| compound | system | method | remark | result |
|---|---|---|---|---|
| reconstructed clean monoclinic HfO<sub>2</sub>(001) after O → 2 Br replacement at a density of 0.9 per nm² | recoil ejection of Hf from the surface, surface-normal outward recoil, Hf with 5 Hf-O / 1 Hf-Br bonds to the surface, 1.92 Å below the topmost atom, lateral cell 1.06 nm², 0 K | r2SCAN molecular dynamics | not checked against measurements; may be off, as the trajectory didn't conserve energy well; it probably has to squeeze past another atom; a weaker kick sends it skimming sideways, and might free it in the end | threshold recoil energy (at which the Hf leaves as HfO2) 14.6 eV |
| initially clean TiN(100) surface with H added to a coverage of 8.4 × 10¹⁴ cm⁻² | recoil ejection of TiH from the surface, outward-normal kick to the whole TiH group, 4 Ti-N and 1 Ti-H bonds to the surface, Ti 2.78 Å below the highest atom, 0.71 nm² cell, 0 K | r2SCAN molecular dynamics | not checked against measurements; it passes close to another atom | threshold recoil energy 8.57 eV; ratio of the threshold recoil energy to the frozen-atom removal energy 1.10 |
| 4H SiC (0001) slab with one H on every top Si atom | recoil ejection of SiH from the surface, kick 25° from the outward normal at a random open azimuth to the group SiH as a whole, which has 3 Si-C bonds to the surface and whose Si lies 1.49 Å below the highest atom, 0.98 nm² cell at 0 K | r2SCAN molecular dynamics | not checked against measurements | threshold recoil energy 14.5 eV; ratio of the threshold recoil energy to the frozen-atom removal energy 1.41 |
| hydroxylated MgO(111), with 13.1 bridging OH per nm² | recoil ejection of OH from the surface, recoil group: whole OH, direction: outward normal, O-Mg bonds to surface: 3, depth of group's O below highest atom: 0.96 Å, cell: 0.91 nm², temperature: 0 K | r2SCAN molecular dynamics | not checked against measurements; the fragment may still share charge with the slab where its flight was stopped; the threshold for a recoil of one of its atoms alone could be quite different | threshold recoil energy 6.82 eV; ratio of the threshold recoil energy to the frozen-atom removal energy 1.14 |